Calculated properties

## FeZn<sub>2</sub>F<sub>6</sub> [#136]
PBE+U results
heat of formation: -2.60 eV per atom

## ZnSnO<sub>2</sub> [#6]
rev-vdW-DF2 results
heat of formation: -1.30 eV per atom

## ScInSi<sub>2</sub>O<sub>7</sub> [#5]
PW91 results
remark: doubtful: it includes the strain energy of another functional's geometry
heat of formation: -2.70 eV per atom

## LiAg<sub>3</sub> [#194]
optB86b-vdW results
remark: doubtful: it includes the strain energy of another functional's geometry
heat of formation: -0.13 eV per atom

## AlCd<sub>2</sub>InO<sub>5</sub> [#194]
LDA results
remark: doubtful: it includes the strain energy of another functional's geometry
heat of formation: -1.70 eV per atom

## ordered In<sub>1.5</sub>Al<sub>0.5</sub>O<sub>3</sub> [#146]
PBEsol results
heat of formation: -1.99 eV per atom

## Ti<sub>3</sub>W<sub>3</sub>Al<sub>2</sub>C<sub>4</sub> [#164]
PBE results
heat of formation: -0.52 eV per atom

## Pd2CoNiGe2Si2 [Pm]
MACE-MPA-0 (machine-learned potential) results
heat of formation: -0.38 eV per atom

## B8N7P [Cm]
RPBE results
remark: doubtful: it includes the strain energy of another functional's geometry
heat of formation: -0.93 eV per atom

## copper metastannate [#148]
MACE-MPA-0 (machine-learned potential) results
heat of formation: -1.21 eV per atom

## Nb<sub>4</sub>BPSe<sub>2</sub> [#164]
PBE results
heat of formation: -0.68 eV per atom

## 19H-carborundum
PBEsol results
heat of formation: -0.27 eV per atom
measured: SiC (phase not stated): formation enthalpy -65.3 kJ/mol (298 K)

## Pb<sub>2</sub>TiSnO<sub>6</sub> [#123]
r2SCAN+rVV10 results
remark: doubtful: it includes the strain energy of another functional's geometry
heat of formation: -2.16 eV per atom

## NbSn<sub>3</sub>Te<sub>8</sub> [#187]
PBE results
remark: doubtful: it includes the strain energy of another functional's geometry
heat of formation: -0.04 eV per atom

## TiCoSi<sub>4</sub> [#38]
SevenNet-l3i5 (machine-learned potential) results
heat of formation: -0.38 eV per atom

## tantalum heminitride [#141]
PET-MAD-S 1.6 (machine-learned potential) results
heat of formation: -0.94 eV per atom
measured: Ta2N (hexagonal L'3, P63/mmc): formation enthalpy -64.7 kcal/mol (298 K)

## SnCdO<sub>2</sub> [#99]
r2SCAN+rVV10 results
heat of formation: -1.16 eV per atom

## Ag<sub>6</sub>CuCrF<sub>12</sub> [#148]
PBE+U results
heat of formation: -1.72 eV per atom

## stishovite (silicon(IV) oxide)
PBE results
heat of formation: -2.53 eV per atom
measured: formation enthalpy -874.4 kJ/mol (stishovite, 298 K)

## As<sub>5</sub>SbSe<sub>2</sub>Te<sub>7</sub> [#156]
r2SCAN+rVV10 results
heat of formation: -0.02 eV per atom

## Sn<sub>6</sub>BiAs<sub>3</sub> [#166]
PET-OMat-S (machine-learned potential) results
heat of formation: 0.16 eV per atom

## FeBN<sub>2</sub> [#187]
rev-vdW-DF2 results
heat of formation: 0.01 eV per atom

## Li3BiO4 [Pmn21]
r2SCAN results
remark: doubtful: it includes the strain energy of another functional's geometry
heat of formation: -1.68 eV per atom

## ordered Cd<sub>0.4</sub>Zn<sub>0.6</sub>O [#44]
PBE results
heat of formation: -1.23 eV per atom

## Ni<sub>4</sub>ZnAl<sub>3</sub> [#123]
PBEsol results
heat of formation: -0.58 eV per atom

## InGaAlP<sub>3</sub> [#8]
r2SCAN results
heat of formation: -0.54 eV per atom

## Co<sub>2</sub>NiCu [#160]
MACE-MPA-0 (machine-learned potential) results
heat of formation: 0.03 eV per atom

## In<sub>2</sub>Ga<sub>5</sub>As<sub>7</sub> [#1]
r2SCAN results
heat of formation: -0.42 eV per atom

## Cd6SSe5 [Cm]
PBE results
heat of formation: -0.63 eV per atom

## InAlTe2 [R-3m]
SevenNet-l3i5 (machine-learned potential) results
heat of formation: -0.30 eV per atom

## TaGe<sub>2</sub>Sb [#156]
r2SCAN+D3(BJ) results
heat of formation: 0.37 eV per atom

## Y2AlInN4 [I-4m2]
PET-MAD-S 1.6 (machine-learned potential) results
heat of formation: -1.18 eV per atom